Zn$_{2}$AuRh [P4/mmm] was studied in r²SCAN, where its rhodium 4d occupation number per atom equals 8.8, its Rh 4d-band center vs. E$_{F}$ (occupied states) equals -2.40 eV, its gold 5d occupation number per atom equals 9.8, its Au 5d-band center vs. E$_{F}$ (occupied states) equals -5.26 eV, its zinc 3d occupation number per atom equals 10 and its Zn 3d-band center vs. E$_{F}$ (occupied states) equals -7.52 eV. Sn$_{5}$Ag$_{2}$Ca$_{5}$ [C2/m] was studied in r²SCAN, where its silver 4d occupation number per atom equals 9.8, its Ag 4d-band center vs. E$_{F}$ (occupied states) equals -4.95 eV, its tin 5s occupation number per atom equals 1.6, its Sn 5s-band center vs. E$_{F}$ (occupied states) equals -7.12 eV, its tin 5p occupation number per atom equals 3.6 and its Sn 5p-band center vs. E$_{F}$ (occupied states) equals -1.87 eV.